Simulation summary

MACE-MPA-0 (machine-learned potential) run on SrSeS in Cmme, 2 + 2 superlattice finished: volume = 29 Å3/atom
Stillinger-Weber (force field) run on trigonal Hg2TeSe in P3m1, periodic 3/3 multilayer finished: volume = 31 Å3/atom
MACE-MPA-0 (machine-learned potential) run on orthorhombic TaNbN2 in Pmm2, periodic 2/2 multilayer finished: polycrystalline shear modulus in the Voigt-Reuss-Hill approximation = 144.4 GPa, modulus of elasticity (Hill average) = 378.8 GPa, Voigt-Reuss-Hill Poisson ratio ν_VRH = 0.311, isotropic aggregate VP = 6.787 km s⁻¹, vt (polycrystal) = 3.552 km s⁻¹, θD from elastic constants = 532.7 K
r2SCAN+D3(BJ) run on Bi2Te3, sheet finished: theoretical Eg = 1.4 eV